Computed values

Q: What does DFT (r2SCAN) give for In5Tl3S4 [P3m1]?
A: The density is 6.531 g/cm³, the mean distance to the nearest neighbour is 2.793 Å, the lattice constant a is 8.127 Å, the lattice constant c is 5.847 Å, the mean distance from In to its 3 nearest neighbours is 2.783 Å and the mean distance from Tl to its 3 nearest neighbours is 3.098 Å.

Task: estimate the hybrid DFT (HSE06) result for GaInAu2Hf2 [P-4m2].
Answer: density 12.21 g/cm³, mean distance to the nearest neighbour 2.734 Å, mean distance from In to its 4 nearest neighbours 2.776 Å and mean distance from Ga to its 4 nearest neighbours 2.712 Å